Simulation summary

| Formula | Space group | Theory | Result |
|---|---|---|---|
| TaTeBr<sub>9</sub> | P2<sub>1</sub>/m, monoclinic | r2SCAN+rVV10 | electrons per atom (filled shells, Ta 5d) 3.4; electrons per atom (filled shells, Te 5s) 1.9; band centre from the valence band top (filled shells, Te 5s) -10.94 eV; electrons per atom (filled shells, Te 5p) 2.9; electrons per atom (filled shells, Br 4p) 5.2; band centre from the valence band top (filled shells, Br 4p) -1.70 eV |
| RhBi4 | Ia-3d | r2SCAN+rVV10 | electrons per atom (filled shells, Rh 4d) 8.5; band centre from the Fermi level (filled shells, Rh 4d) -2.67 eV; electrons per atom (filled shells, Bi 6s) 1.9; band centre from the Fermi level (filled shells, Bi 6s) -11.06 eV; electrons per atom (filled shells, Bi 6p) 3.0; band centre from the Fermi level (filled shells, Bi 6p) -3.15 eV |